Computed values

Within r²SCAN, a (001)-oriented film of KHgSe (approximately 7 Å thick, indexed in the unit cell of the ordered structure) is found to have a calculated energy gap of 1.24 eV. Within r²SCAN, Au substituting for Ni (site 2 of 4) in IrNi2CuAl4 in Pmm2, No. 25 (Au doping level: 25%) is found to have an electronic density of states near the Fermi level (within about 0.4 eV) of 0.281 states/eV per atom.